Computed values

According to HSE06, a pair made of N in an interstitial position and a Si-on-Hf substitution in monoclinic HfO2 (remark: the host may rearrange around Si_Hf–N_i(-3); shallow levels aren't counted) has a most negative stable charge state of -3 e.